DFT results

[LDA (VWN)] La2AuZnSi2 (space group P-6m2), (11-20) surface, 10.6 Å film (remark: doubtful: it includes the strain energy of another functional's geometry): specific surface energy = 1.4 J/m2
[HSE06] Sc3CuAl2, thin (101)-oriented layer, approximately 12 Å thick, {310} in cubic notation, with magnesium replacing the outermost aluminum: theoretical band gap E_g = 0.0 eV
[PBEsol] tetragonal Na2TiGeO5 (space group P4/nmm), Sb(Ge) center, 1 in every 4 substituted: theoretical largest gap near E_F = 1.975 eV, theoretical ε(lowest unoccupied) − ε(highest occupied) = 0.228 eV
[r2SCAN] monoclinic BaSb3 (space group C2/m), P(Sb) center (3-fold site), 1 in every 24 substituted: substitution energy = 0.3 eV
[LDA] tetragonal Rh2ZnPdBi8 (space group I4/mmm) (remark: doubtful: it includes the strain energy of another functional's geometry): mixing energy relative to RhPdBi4 and RhZnBi4 in the P4/mmm structure = -14.23 meV per atom
[OFR2] Ba2NiO4 (space group I4/mmm), neutral Ba interstitial, 35-atom cell: electronic DOS in a window of about ±0.4 eV centered on the Fermi energy = 0.648 states/eV per atom
[HSE06] rhombohedral ordered In0.75Al0.25P(11-20) slab (space group R-3m), slab thickness = 5.7 Å (remark: doubtful: it includes the strain energy of another functional's geometry): specific surface energy = 0.8 J/m2
[LDA] orthorhombic dititanium carbide (Ti2C) (space group Pnma), (100) face, slab thickness = 5.0 Å: electronic DOS in a window of about ±0.2 eV centered on the Fermi energy = 0.991 states/eV per atom
[r2SCAN] rhombohedral Rb3K2AgSb2 (space group R-3m) (remark: doubtful): hole eff. mass (directional harmonic avg.) = 1.052 mₑ
[r2SCAN] hexagonal SrCaNi4Sn2 (space group P-6m2), V(Sr)^{×} center, 32-atom simulation cell: maximum displacement of a host atom from its unrelaxed position = 0.146 Å
[PBEsol] cubic NaRhF6(001) slab (space group Fm-3m), slab thickness = 8.3 Å: specific surface energy = 0.1 J/m2
[LDA] monoclinic Ba2Bi2O2Te3(010) slab (space group C2/m), slab thickness = 8.7 Å: theoretical E_g^dir = 1.012 eV